First-principles data

Calculations on K₄Sr₂SnP₄ (Cc, #9) with r²SCAN+rVV10 yield an effective hole mass along a direction tilted 5° from the normal to the a–b plane of 0.46 m0, a hole effective mass along the b axis of 3.0 m0 and an effective mass of holes at 5° to the a-axis of 4.0 m0.
Calculations on Li₃ReH₈ (I4̄2m, #121) with r2SCAN yield a hole effective mass in the ab plane of 2.0 m0.
Calculations on Li3CaVN3 (R-3) with r2SCAN yield a hole effective mass in the ab plane of 27 m0 and a hole mass parallel to the c-axis of 29 m0.
With r²SCAN+rVV10, we obtain for KPbBr₃ (Cmcm, #63) a hole mass parallel to the c-axis of 0.59 m0, a hole effective mass along the b axis of 0.99 m0 and a m*_h,a of 1.0 m0.
With r2SCAN, we obtain for Ba₃Sc₂(PO₄)₄ (P2₁/c, #14) a hole effective mass at 11° from the c axis of 7.5 m0, a hole effective mass along the b axis of 11 m0 and a hole eff. mass (11° from bc-plane normal) of 31 m0.
With r²SCAN+U, we obtain for Ba₂MnPtO₆ (P3̄m1, #164) a hole effective mass in the ab plane of 5.6 m0 and a hole mass parallel to the c-axis of 1.8 m0.
With r2SCAN, we obtain for Na₄MgU₃N₈ (R3̄m, #166) a hole effective mass in the ab plane of 4.1 m0 and a hole mass parallel to the c-axis of 33 m0.
Calculations on orthorhombic BaSi₂ with r2SCAN yield a m*_h,a of 0.43 m0, a hole mass parallel to the c-axis of 0.92 m0 and a hole effective mass along the b axis of 0.94 m0.
Calculations on Li₅SbS (P4/mmm, #123) with r2SCAN yield a hole effective mass in the ab plane of 0.22 m0 and a hole mass parallel to the c-axis of 5.9 m0.
Calculations on C14H10Cl4 (P21) with r²SCAN+rVV10 yield an effective mass of holes at 2° to the a-axis of 2.0 m0, a hole effective mass along the b axis of 8.7 m0 and an effective hole mass along a direction tilted 2° from the normal to the a–b plane of 30 m0.
Calculations on LiAg₂Bi₃S₆ (C2/m, #12) with r2SCAN yield a hole effective mass along the b axis of 0.30 m0, a hole effective mass at 2° from the c axis of 0.40 m0 and a hole eff. mass (2° from bc-plane normal) of 5.0 m0.
With r²SCAN+rVV10, we obtain for RbBeSnCl₅ (C2/c, #15) a hole effective mass at 3° from the c axis of 0.58 m0, a hole effective mass along the b axis of 1.8 m0 and a hole eff. mass (3° from bc-plane normal) of 3.4 m0.
With r²SCAN+rVV10, we obtain for CsMgPO₄·6H₂O (P6₃mc, #186) a hole effective mass in the ab plane of 11 m0 and a hole mass parallel to the c-axis of 7.5 m0.
With r²SCAN+rVV10, we obtain for C₆H₁₂BNO₆ (C222₁, #20) a hole mass parallel to the c-axis of 5.7 m0, a m*_h,a of 9.3 m0 and a hole effective mass along the b axis of 23 m0.
Calculations on LaBi3O4Br4 (Amm2) with r²SCAN+rVV10 yield a m*_h,a of 1.6 m0, a hole effective mass along the b axis of 1.6 m0 and a hole mass parallel to the c-axis of 4.4 m0.
Calculations on CsAuS3 (C2/c) with r²SCAN+rVV10 yield a hole eff. mass (2° from bc-plane normal) of 1.4 m0, a hole effective mass at 2° from the c axis of 2.8 m0 and a hole effective mass along the b axis of 4.2 m0.
Calculations on GaCr3TiSe8 (R3m) with r2SCAN yield a hole effective mass in the ab plane of 1.7 m0 and a hole mass parallel to the c-axis of 1.9 m0.
Calculations on Zr₂O₃ (Pnma, #62) with r2SCAN yield a hole effective mass along the b axis of 0.60 m0, a m*_h,a of 1.2 m0 and a hole mass parallel to the c-axis of 3.6 m0.
With r2SCAN, we obtain for cuspidine-type Nd₄Ga₂O₉ an effective mass of holes at 5° to the a-axis of 3.9 m0, an effective hole mass along a direction tilted 5° from the normal to the a–b plane of 8.7 m0 and a hole effective mass along the b axis of 12 m0.
With r²SCAN+U, we obtain for ZnCoP₂O₇ (P2₁/c, #14) an effective mass of holes at 9° to the a-axis of 25 m0 and a hole effective mass along the b axis of 39 m0.
Calculations on K2AgBi (Cmcm) with r²SCAN+rVV10 yield a hole mass parallel to the c-axis of 1.7 m0, a m*_h,a of 1.9 m0 and a hole effective mass along the b axis of 2.0 m0.
With r²SCAN+rVV10, we obtain for BaGdCuSe₂S (Cmcm, #63) a m*_h,a of 0.50 m0, a hole effective mass along the b axis of 1.3 m0 and a hole mass parallel to the c-axis of 1.8 m0.
With r2SCAN, we obtain for La₂Cu₂O₅ (C2/c, #15) a hole effective mass along the b axis of 2.2 m0, a m*_h,a of 3.3 m0 and an out-of-plane hole effective mass (⊥ ab) of 38 m0.
Calculations on Rb2Mo2O7 (P-1) with r2SCAN yield a hole effective mass along a direction 18° from [11̄1̄] of 6.5 m0, a hole effective mass along a direction 7° from [110] of 26 m0 and a hole effective mass along a direction 17° from [11̄1] of 46 m0.
Calculations on K₂AgFeF₆ (R3̄, #148) with r²SCAN+U yield a hole effective mass in the ab plane of 2.0 m0 and a hole mass parallel to the c-axis of 2.2 m0.
Calculations on Bi₂₅O₃₈ (P1, #1) with r2SCAN yield a hole effective mass along a direction 7° from [11̄0] of 21 m0 and a hole effective mass along a direction 8° from [110] of 39 m0.
Calculations on Li2UBr6 (C2/m) with r²SCAN+U yield a hole effective mass along the b axis of 3.9 m0, a hole effective mass along a direction 9° from [101] of 5.6 m0 and a hole effective mass along a direction 9° from [101̄] of 15 m0.
Calculations on C₂₀H₁₅N₃O₂ (P1̄, #2) with r²SCAN+rVV10 yield a hole mass 12° off the (010) normal of 2.0 m0, an effective hole mass along a direction tilted 13° from the normal to the a–b plane of 3.9 m0 and an effective mass of holes at 10° to the a-axis of 12 m0.
With r²SCAN+rVV10, we obtain for Zr₃Br₄Cl₂ (P3m1, #156) a hole effective mass in the ab plane of 0.47 m0.
Calculations on LiUCl₅ (C2/c, #15) with r²SCAN+U yield a hole effective mass along a direction 2° from [101] of 2.3 m0 and a hole effective mass along the b axis of 43 m0.
With r²SCAN+U, we obtain for double perovskite Y₂CoRuO₆ a hole effective mass along the b axis of 1.7 m0 and an effective mass of holes at 6° to the a-axis of 22 m0.
With r2SCAN, we obtain for BaPb(SO₄)₂ (Pmc2₁, #26) a hole mass parallel to the c-axis of 4.3 m0, a hole effective mass along the b axis of 11 m0 and a m*_h,a of 13 m0.